Computed values

Calculations on a Zr dopant on a vanadium site in C15 TaV<sub>2</sub> (Fd-3m) (1 out of 16) with DFT (PBEsol) yield a density of states within about 0.4 eV of the Fermi level of 1.160 states/eV per atom.
With r2SCAN meta-GGA, we obtain for Cr3Pd (Pm-3n) (remark: doubtful: the cells may be in different spin or electronic states, so their differences needn't come from the stated change) a density of states within about 0.4 eV of the Fermi level of 1.327 states/eV per atom.
Calculations on Ru8PbB9 (Cc) (middle pair) with HSE06 hybrid DFT yield a density of states within about 0.4 eV of the Fermi level of 0.188 states/eV per atom.
Calculations on a N dopant on an O site (next to 1 Cu) in Ba<sub>2</sub>CuO<sub>3</sub> (Immm) (6.67% N-doped) with HISS yield a density of states within about 0.4 eV of the Fermi level of 0.035 states/eV per atom.
With DFT (PBEsol), we obtain for ordered Hf<sub>0.5</sub>Ti<sub>0.5</sub>Ge<sub>2</sub> (C2/m) a density of states within about 0.4 eV of the Fermi level of 0.605 states/eV per atom.
Calculations on a Ni dopant on an Ir site in Fe<sub>7</sub>Ir (P4/mmm) (1 out of 4) with r2SCAN meta-GGA yield a density of states within about 0.4 eV of the Fermi level of 0.622 states/eV per atom, a spin polarisation near the Fermi level of -44.94 %, a net spin moment of the cell of 79.12 μB and a largest spin moment on one atom of 2.928 μB.
Calculations on Hf3VS2Se6 (Cm) with r²SCAN+D3(BJ) yield a density of states within about 0.4 eV of the Fermi level of 0.273 states/eV per atom, a spin polarisation near the Fermi level of 61.47 % and a largest spin moment on one atom of 1.297 μB.
With HSE03, we obtain for a Pd dopant on a Ni site (4-fold site) in Ca<sub>2</sub>RhNi<sub>3</sub>Sb<sub>4</sub> (C222) (1 out of 9) a density of states within about 0.4 eV of the Fermi level of 0.447 states/eV per atom.
With HSE06 hybrid DFT, we obtain for MgYSc<sub>2</sub>Cu<sub>4</sub> (R-3m) a density of states within about 0.4 eV of the Fermi level of 0.494 states/eV per atom.
With rVV10, we obtain for an In dopant on a Sn site (site 2 of 4) in ordered SnS<sub>1.75</sub>Te<sub>0.25</sub> (Pm) (25% In-doped) (remark: doubtful: the average over energy may be far from the value at the Fermi level itself, and can even change the other way) a density of states within about 0.4 eV of the Fermi level of 0.249 states/eV per atom.
With DFT-LDA, we obtain for a neutral missing Al atom (site 2 of 3) in Y<sub>2</sub>IrPt<sub>3</sub>Al<sub>4</sub> (P-4m2) (40-atom supercell) a density of states within about 0.4 eV of the Fermi level of 0.542 states/eV per atom.
With HSEsol, we obtain for ScCo<sub>4</sub>Sb<sub>2</sub> (P4<sub>2</sub>/mnm) a density of states within about 0.4 eV of the Fermi level of 0.220 states/eV per atom, a spin polarisation near the Fermi level of -27.69 % and a largest spin moment on one atom of 1.840 μB.
Calculations on Y<sub>5</sub>CS<sub>5</sub> (P-1) with r2SCAN meta-GGA yield a density of states within about 0.4 eV of the Fermi level of 0.201 states/eV per atom.
With r2SCAN meta-GGA, we obtain for In<sub>5</sub>GaN<sub>5</sub>Sb (P3m1) a density of states within about 0.4 eV of the Fermi level of 0.096 states/eV per atom.
Calculations on Se substituting for N in Zr6NO (R-3) (1 in 4) with r²SCAN+SOC yield a density of states within about 0.4 eV of the Fermi level of 0.589 states/eV per atom.
With HSE06 hybrid DFT, we obtain for a Hf dopant on an In site in NaCl-type InP (12.5% Hf-doped) a density of states within about 0.4 eV of the Fermi level of 0.230 states/eV per atom.